Simulation summary

Calculations on orthorhombic LaCrB₄ [Pbam] with r2SCAN meta-GGA yield a V_zz(La) of 3.93 ×10²¹ V/m², an asymmetry parameter η of the La EFG tensor of 0.62, an abs(C_Q) for La of 19.6 MHz, a highest La NQR frequency of 4.02 MHz, a V_zz(Cr) of 2.70 ×10²¹ V/m² and an asymmetry parameter η of the Cr EFG tensor of 0.19. Calculations on cubic Cs₂NaLuAt₆ [Fm-3m] with r2SCAN+rVV10 yield a V_zz(Cs) of 0.00 ×10²¹ V/m², a V_zz(Na) of 0.00 ×10²¹ V/m², a V_zz(Lu) of 0.00 ×10²¹ V/m², a V_zz(At) of 36.9 ×10²¹ V/m² and an asymmetry parameter η of the At EFG tensor of 0.00. Calculations on orthorhombic barium disilicate with r2SCAN meta-GGA yield a V_zz(Ba) of 12.5 ×10²¹ V/m², an asymmetry parameter η of the Ba EFG tensor of 0.85, an abs(C_Q) for Ba of 71.1 MHz, a highest Ba NQR frequency of 39.6 MHz, a V_zz(Si) of -3.53 ×10²¹ V/m² and an asymmetry parameter η of the Si EFG tensor of 0.72. Calculations on orthorhombic Ba₂Ag₅In₃ [Ibam] with r2SCAN meta-GGA yield a V_zz(Ba) of 2.70 ×10²¹ V/m², an asymmetry parameter η of the Ba EFG tensor of 0.03, an abs(C_Q) for Ba of 15.4 MHz and a highest Ba NQR frequency of 7.72 MHz. With r2SCAN meta-GGA, we obtain for rhombohedral Y₂Zn₁₅Al₂ [R-3m] a V_zz(Y) of 0.65 ×10²¹ V/m², an asymmetry parameter η of the Y EFG tensor of 0.00, a V_zz(Al) of -2.08 ×10²¹ V/m², an asymmetry parameter η of the Al EFG tensor of 0.00, an abs(C_Q) for Al of 7.36 MHz and a highest Al NQR frequency of 2.21 MHz. With r2SCAN+rVV10, we obtain for monoclinic C₂₁H₁₆N₂O [Cc] a V_zz(O) of -12.7 ×10²¹ V/m², an asymmetry parameter η of the O EFG tensor of 0.80, an abs(C_Q) for O of 7.87 MHz and a highest O NQR frequency of 2.15 MHz. Calculations on LiBaLaS3 [Pnma] with r2SCAN meta-GGA yield a V_zz(Li) of 0.111 ×10²¹ V/m², an asymmetry parameter η of the Li EFG tensor of 0.32, an abs(C_Q) for Li of 0.107 MHz, a highest Li NQR frequency of 0.055 MHz, a V_zz(Ba) of 2.58 ×10²¹ V/m² and an asymmetry parameter η of the Ba EFG tensor of 0.05. With r2SCAN+U, we obtain for GaSnMoO6 [P42nm] a V_zz(Mo) of 9.24 ×10²¹ V/m², an asymmetry parameter η of the Mo EFG tensor of 0.82, an abs(C_Q) for Mo of 4.92 MHz and a highest Mo NQR frequency of 1.34 MHz. Calculations on rhombohedral YSc₂Rh₉ [R-3m] with r2SCAN meta-GGA yield a V_zz(Y) of 7.43 ×10²¹ V/m², an asymmetry parameter η of the Y EFG tensor of 0.00, a V_zz(Sc) of 1.12 ×10²¹ V/m², an asymmetry parameter η of the Sc EFG tensor of 0.00, an abs(C_Q) for Sc of 5.98 MHz and a highest Sc NQR frequency of 1.28 MHz. Calculations on rhombohedral CrVMo₂O₆ [R3] with r2SCAN+U yield a V_zz(Cr) of -0.68 ×10²¹ V/m², an asymmetry parameter η of the Cr EFG tensor of 0.00, an abs(C_Q) for Cr of 2.45 MHz, a highest Cr NQR frequency of 1.23 MHz, a V_zz(V) of 7.36 ×10²¹ V/m² and an asymmetry parameter η of the V EFG tensor of 0.00. With r2SCAN meta-GGA, we obtain for trigonal Fr₂NaCoH₆ [P-3m1] a V_zz(Fr) of 23.9 ×10²¹ V/m², an asymmetry parameter η of the Fr EFG tensor of 0.00, a V_zz(Na) of -3.74 ×10²¹ V/m², an asymmetry parameter η of the Na EFG tensor of 0.00, an abs(C_Q) for Na of 9.40 MHz and a highest Na NQR frequency of 4.70 MHz. With r2SCAN meta-GGA, we obtain for tetragonal Ca₂Rh₄PdSb₃ [P-4m2] a V_zz(Ca) of 1.30 ×10²¹ V/m², an asymmetry parameter η of the Ca EFG tensor of 0.56, an abs(C_Q) for Ca of 1.28 MHz, a highest Ca NQR frequency of 0.266 MHz, a V_zz(Pd) of -1.54 ×10²¹ V/m² and an asymmetry parameter η of the Pd EFG tensor of 0.00. Calculations on Ni8PtSi4B2 [I-42m] with r2SCAN meta-GGA yield a V_zz(B) of 0.72 ×10²¹ V/m², an asymmetry parameter η of the B EFG tensor of 0.13, an abs(C_Q) for B of 0.711 MHz and a highest B NQR frequency of 0.357 MHz. With r2SCAN+rVV10, we obtain for orthorhombic SiSe2 [Ibam] a V_zz(Si) of 0.27 ×10²¹ V/m², an asymmetry parameter η of the Si EFG tensor of 0.61, a V_zz(Se) of -32.1 ×10²¹ V/m² and an asymmetry parameter η of the Se EFG tensor of 0.48. Calculations on orthorhombic Ni₄Sn [Imma] with r2SCAN meta-GGA yield a V_zz(Sn) of 4.71 ×10²¹ V/m² and an asymmetry parameter η of the Sn EFG tensor of 0.91. With r2SCAN meta-GGA, we obtain for tetragonal HfTi₅Ru₄ [P4/mmm] a V_zz(Hf) of 3.32 ×10²¹ V/m², an asymmetry parameter η of the Hf EFG tensor of 0.00, an abs(C_Q) for Hf of 270 MHz and a highest Hf NQR frequency of 57.9 MHz.